[r²SCAN+rVV10] TlBiSe₂ (thallium bismuth selenide) (R-3m): rms displacement along one axis at 0 K (Tl) = 0.045 Å, rms displacement along one axis at 0 K (Bi) = 0.038 Å, rms displacement along one axis at 0 K (Se) = 0.045 Å
[r²SCAN] Nb7Co6 (R-3m): rms displacement along one axis at 0 K (Nb) = 0.036 Å, rms displacement along one axis at 0 K (Co) = 0.040 Å
[r²SCAN] NaNbS2 (P63/mmc): rms displacement along one axis at 0 K (Na) = 0.064 Å, rms displacement along one axis at 0 K (Nb) = 0.033 Å, rms displacement along one axis at 0 K (S) = 0.046 Å
[r²SCAN] Ca₂MgS₃ (P-3m1): rms displacement along one axis at 0 K (Ca) = 0.050 Å, rms displacement along one axis at 0 K (Mg) = 0.062 Å, rms displacement along one axis at 0 K (S) = 0.051 Å
[r²SCAN+U] double perovskite La₂CoTiO₆: rms displacement along one axis at 0 K (La) = 0.034 Å, rms displacement along one axis at 0 K (Co) = 0.039 Å, rms displacement along one axis at 0 K (Ti) = 0.038 Å, rms displacement along one axis at 0 K (O) = 0.058 Å
[r²SCAN] PdGaCrO6 (P42nm): rms displacement along one axis at 0 K (Pd) = 0.028 Å, rms displacement along one axis at 0 K (Ga) = 0.036 Å, rms displacement along one axis at 0 K (Cr) = 0.036 Å, rms displacement along one axis at 0 K (O) = 0.051 Å
[r²SCAN+rVV10] Ba₅SrS₆ (C2/m): rms displacement along one axis at 0 K (Ba) = 0.039 Å, rms displacement along one axis at 0 K (Sr) = 0.044 Å, rms displacement along one axis at 0 K (S) = 0.056 Å
[r²SCAN] Ag2Cu2TiS4 (I-42m): rms displacement along one axis at 0 K (Ag) = 0.054 Å, rms displacement along one axis at 0 K (Cu) = 0.052 Å, rms displacement along one axis at 0 K (Ti) = 0.041 Å, rms displacement along one axis at 0 K (S) = 0.052 Å
[r²SCAN] Nb₃Au₂ (I4/mmm): rms displacement along one axis at 0 K (Nb) = 0.034 Å, rms displacement along one axis at 0 K (Au) = 0.032 Å
[r²SCAN+U] Ca₂MnRhO₆ (P2₁/m): rms displacement along one axis at 0 K (Ca) = 0.047 Å, rms displacement along one axis at 0 K (Mn) = 0.035 Å, rms displacement along one axis at 0 K (Rh) = 0.029 Å, rms displacement along one axis at 0 K (O) = 0.056 Å
[r²SCAN] CaB4O6F2 (P-1): rms displacement along one axis at 0 K (Ca) = 0.050 Å, rms displacement along one axis at 0 K (B) = 0.055 Å, rms displacement along one axis at 0 K (O) = 0.060 Å, rms displacement along one axis at 0 K (F) = 0.072 Å
[r²SCAN] Np(P₂S₆)₂ (I4₁/a): rms displacement along one axis at 0 K (Np) = 0.035 Å, rms displacement along one axis at 0 K (P) = 0.052 Å, rms displacement along one axis at 0 K (S) = 0.062 Å
[r²SCAN] EuIr₂P₂ (P3₂21): rms displacement along one axis at 0 K (Eu) = 0.036 Å, rms displacement along one axis at 0 K (Ir) = 0.029 Å, rms displacement along one axis at 0 K (P) = 0.043 Å
[r²SCAN] Sr2MgPtO6 (R-3): rms displacement along one axis at 0 K (Sr) = 0.042 Å, rms displacement along one axis at 0 K (Mg) = 0.048 Å, rms displacement along one axis at 0 K (Pt) = 0.026 Å, rms displacement along one axis at 0 K (O) = 0.061 Å
[r²SCAN] Hg2Sb2O7 (Fd-3m): rms displacement along one axis at 0 K (Hg) = 0.033 Å, rms displacement along one axis at 0 K (Sb) = 0.028 Å, rms displacement along one axis at 0 K (O) = 0.056 Å
[r²SCAN] Ag₃F₄ (P6₃/m): rms displacement along one axis at 0 K (Ag) = 0.050 Å, rms displacement along one axis at 0 K (F) = 0.080 Å